DFT results

LDA predicts that CSe2 in No. 136 (under 2 GPa pressure) (remark: doubtful) has a hole mass (harmonic mean over directions) of 0.536 m_e.